Calculated properties

formula & case & theory & remark & result \\
\hline
GaN & substitutional As on the N site next to substitutional F on the N site, +1 charge state, S = 1/2, symmetry close to C1 & PBEsol on HSE06 geometries & this charge is never the stable one & net spin on all the As atoms 0.03 electrons; net spin on all the F atoms 0.10 electrons; net spin on all the Ga atoms 0.51 electrons; net spin on all the N atoms 0.36 electrons \\
GaAs & antisite Ga on the As sublattice next to an As vacancy defect, 0 charge state, S = 1/2, symmetry close to C1 & PBEsol on HSE06 geometries & - & net spin on all the As atoms 0.41 electrons; net spin on all the Ga atoms 0.59 electrons \\
diamond (C) & As at a substitutional site next to the C self-interstitial, q = 0, S = 1/2, approximate Cs symmetry & DD-PBE0 on HSE06 geometries & its atoms moved far from the named sites & net spin on all the As atoms 0.00 electrons; net spin on all the C atoms 1.00 electrons \\